DFT results

crystal & space group & system & method & result \\
\hline
delafossite palladium cobaltate & R-3m & - & DFT-r2SCAN & Tc with μ* = 0.10 0.00 K; Tc with μ* = 0.16 0.00 K \\
NaBeSb & P63/mmc & at 300 K & DFT-r2SCAN & frequency below which phonons contribute 50% of κL in 100 nm grains 87 cm⁻¹; frequency below which phonons contribute 90% of κL in 100 nm grains 251 cm⁻¹ \\